Simulation summary

r2SCAN+rVV10 predicts that a single Zn atom adsorbed on Ta(100) has a d_min(adatom–Ta) at the lowest-energy adsorption site of 2.75 Å, a vertical adatom height in the most favourable adsorption site, referenced to the clean surface's outermost atom of 1.44 Å, a net atomic charge from Bader analysis at the most stable site of -0.58 e and an unsigned Hirshfeld spin moment of the adatom in its ground-state adsorption site of 0.27 μ_B.